DFT results

GaN:Mg,O (rock salt, Mg cation fraction 2.08%, O anion fraction 2.08%), 0 GPa, Ga₄₇MgN₄₇O quasirandom supercell, single configuration; LDA (remark: not checked against measurements); a lattice parameter 4.184 angstrom
wurtzite GaN with In on 8.33% of the cation sites, (0001) film at -3% biaxial strain, one quasi-random Ga44In4N48 cell; PBEsol (remark: not checked against measurements); a lattice parameter 3.115 angstrom; c lattice parameter 5.311 angstrom
titanium-doped HfO₂ in the polar Pca2_1 phase, Ti on 6.25% of cation sites, (111)-oriented film at +1% biaxial strain, single Hf₃₀Ti₂O₆₄ special quasirandom structure; LDA (remark: not checked against measurements); a lattice parameter 5.197 angstrom; unit-cell parameter b 4.975 angstrom; c lattice parameter 4.995 angstrom
wurtzite-structure Al₀.₇₅Sc₀.₂₅N with 8.33% of its cation sites occupied by Gd, 0 GPa, Al₃₂Sc₁₂Gd₄N₄₈ quasirandom supercell, single configuration; HSE06 (remark: not checked against measurements); a lattice parameter 3.287 angstrom; c lattice parameter 5.049 angstrom
polar o-phase of ZrO₂ (space group Pca2_1) doped with Nb at 12.5% of cation sites and charge-balanced by vacancies on 3.12% of cation sites, 0 GPa, Zr₂₇Nb₄O₆₄ quasirandom supercell, single configuration; r2SCAN+rVV10 (remark: not checked against measurements); a lattice parameter 5.263 angstrom; unit-cell parameter b 5.033 angstrom; c lattice parameter 5.071 angstrom
rutile TiO₂/SnO₂ (100) superlattice, 1 and 1 cation planes in turn, stress-free, space group Cmm2, the ideal rutile cell's axes; r2SCAN+rVV10 (remark: not checked against measurements); unit cell parameter a 4.678 angstrom; b lattice parameter 4.678 angstrom; unit cell parameter c 3.076 angstrom; volume per formula unit 33.66 Å3; largest absolute difference between a cell angle and 90° 0.4 deg
LaLuO₃ (perovskite), (001) epilayer with -2% biaxial strain, sp. gr. P21/m, pseudocubic a ≤ b; LDA (remark: not checked against measurements); unit cell parameter a 4.022 angstrom; b lattice parameter 4.022 angstrom; unit cell parameter c 4.180 angstrom; volume per formula unit 67.60 Å3; average bond angle at the anions bridging octahedra 142.5 deg; largest absolute difference between a cell angle and 90° 1.7 deg
beryllium-doped cubic rocksalt Al₀.₇₅Sc₀.₂₅N (6.25% of cation sites) with a compensating nitrogen deficiency of 2.08% of the N sites, 0 GPa, Al₃₃Sc₁₂Be₃N₄₇ quasirandom supercell, single configuration; LDA (remark: not checked against measurements); a lattice parameter 4.135 angstrom